## tetragonal ScPt2Zn in I4/mmm, spin-orbit: if heavy
Eliashberg theory (on r2SCAN's linear response, with PBEsol's spin-orbit correction) results
isotropic Migdal–Eliashberg critical temperature: 0.0 K
T_c (anisotropic Eliashberg, r2SCAN, any SOC correction included): 0.0 K
electron-phonon mass enhancement parameter λ: 0.21
logarithmic average phonon frequency ω_log in r2SCAN, including any spin-orbit correction: 14.1 meV
Sommerfeld constant from r2SCAN with any spin-orbit coupling correction included: 3.23 mJ/(mol K²)
product λ⟨ω²⟩ of EPC constant and mean square phonon frequency in r2SCAN, with any SOC correction: 69 meV²